Simulation summary

compound & symmetry & case & method & remark & surface energy per unit area [J/m2] \\
\hline
tetragonal Nb$_{5}$S$_{2}$ & I4/mmm & (001) slab & r2SCAN+D4 & - & 0.28 \\
HfTi2O6 & P-31m & (10-11) surface & r2SCAN & - & 0.96 \\
trigonal Sc$_{2}$HfN & P3m1 & (10$\bar{1}$7) slab & r2SCAN & - & 1.59 \\
(10-1)-oriented NbNaTe2 surface & #11 & - & r2SCAN+rVV10 & - & 0.38 \\
orthorhombic Na$_{3}$SbO & Cmc2$_{1}$ & (111) slab & r2SCAN+rVV10 & may be polar & 0.44 \\
hexagonal Zr$_{2}$Fe$_{3}$Ni & P6$_{3}$/mmc & (10$\bar{1}$1) slab & r2SCAN & - & 2.37 \\
tetragonal CaZnF$_{4}$ & I4$_{1}$/a & (101) slab & r2SCAN & perhaps lowered by a distortion & 0.67 \\
hexagonal W$_{3}$OsC$_{2}$ & P$\bar{6}$m2 & (10$\bar{1}$1) slab & r2SCAN & - & 3.59 \\